Simulation summary

LMBJ predicts that a scandium-on-yttrium substitution (Sc_Y) in NaYPO4F (C2/m, monoclinic) (1 in 4) has a computed widest gap near the Fermi level of 5.723 eV and a computed gap between filled and empty levels of 5.723 eV.
TASK gives Sr substituting for Rb in RbKAgP (Amm2) (1 in 8) a computed widest gap near the Fermi level of 1.909 eV and a computed gap between filled and empty levels of 0.000 eV.